Simulation summary

Calculations on an O atom (bonded to 1 In, 1 Ga and 1 Zn; 2.95 Å from the defect) at an O vacancy (charge +2; the missing O was bonded to 3 In and 1 Zn; nearest metals In at 2.1 Å, Zn at 2.2 Å, In at 2.4 Å, In at 2.9 Å and Ga at 3.0 Å) in a-InGaZnO$_{4}$ with HSE06 on r2SCAN geometries (remark: such values missed their lab check; a learned potential made the glass) yield a ¹⁷O quadrupole coupling constant (C_Q) of 4.87 MHz.